First-principles data

| Formula | Symmetry | System | Method | Remark | Result |
|---|---|---|---|---|---|
| beta-silicon nitride | - | substitutional boron on the nitrogen site, 2c position of the N sublattice (on the triad axis), uncharged, B displaced from the site on relaxation, 1E20 defects/cm3 | PBEsol (partly with r2SCAN force constants) + T-matrix and Boltzmann transport | the same calculation in r2SCAN missed its lab check; this method makes the pure crystal's conductivity far too high | average inverse phonon lifetime due to defects at 2 THz 0.58 ns⁻¹; average inverse phonon lifetime due to defects at 3 THz 5.4 ns⁻¹; average inverse phonon lifetime due to defects at 4 THz 6.1 ns⁻¹; average inverse phonon lifetime due to defects at 6 THz 72 ns⁻¹; average inverse phonon lifetime due to defects at 8 THz 100 ns⁻¹; average inverse phonon lifetime due to defects at 12 THz 110 ns⁻¹ |
| 4H-SiC | P63mc | interstitial B, 4H polytype, charge +1, no free-carrier scattering, 1e20 defects/cm³ | PBEsol (partly with r2SCAN force constants) + T-matrix and Boltzmann transport | the same calculation in r2SCAN missed its lab check on dopants that give free carriers; the defect's scattering is probably a little low; from a small supercell, whose images affect the defect strongly | average inverse phonon lifetime due to defects at 2 THz 0.074 ns⁻¹; average inverse phonon lifetime due to defects at 3 THz 0.47 ns⁻¹; average inverse phonon lifetime due to defects at 4 THz 2.1 ns⁻¹; average inverse phonon lifetime due to defects at 6 THz 54 ns⁻¹; average inverse phonon lifetime due to defects at 8 THz 100 ns⁻¹; average inverse phonon lifetime due to defects at 12 THz 100 ns⁻¹ |
| aluminum antimonide | - | Al vacancy, charge state -3, free-carrier scattering neglected, defect concentration 1 × 10²⁰ cm⁻³ | r2SCAN + T-matrix and Boltzmann transport | this method missed its lab check on dopants that give free carriers; the defect's scattering is probably a little low; the change in the bonds probably reaches beyond the atoms calculated; a lower structure may have been missed; this charge state may not be the stable one | average inverse phonon lifetime due to defects at 0.5 THz 0.21 ns⁻¹; average inverse phonon lifetime due to defects at 1 THz 4.5 ns⁻¹; average inverse phonon lifetime due to defects at 1.5 THz 45 ns⁻¹; average inverse phonon lifetime due to defects at 2 THz 83 ns⁻¹; average inverse phonon lifetime due to defects at 3 THz 73 ns⁻¹ |
| C | Fd-3m | Ag on C's site, neutral, 3 unpaired electrons, 1e20 defects/cm³ | PBEsol (partly with r2SCAN force constants) + T-matrix and Boltzmann transport | the same calculation in r2SCAN missed its lab check; leaves out scattering by the defect's spin or reorientation; from a small supercell, whose images affect the defect strongly | average inverse phonon lifetime due to defects at 4 THz 17 ns⁻¹; average inverse phonon lifetime due to defects at 6 THz 440 ns⁻¹; average inverse phonon lifetime due to defects at 8 THz 46 ns⁻¹; average inverse phonon lifetime due to defects at 12 THz 48 ns⁻¹; average inverse phonon lifetime due to defects at 16 THz 110 ns⁻¹; average inverse phonon lifetime due to defects at 24 THz 110 ns⁻¹ |